DFT results

| Formula | Space group | System | Theory | Remark | Result |
|---|---|---|---|---|---|
| YPd5Al2 | I4/mmm | dilute Nb solute | r2SCAN meta-GGA | it replaces Y | solution energy E_sol at solute saturation 0.29 eV; volume difference relative to the pure host -8.2 Å³ per solute atom |
| YAlO3 | Pnma | Zr on Y's site | r2SCAN with HSE06 band edges | - | photoluminescence linewidth at 300 K for recombination of a valence-band hole with the defect in charge state 0 0.70 eV |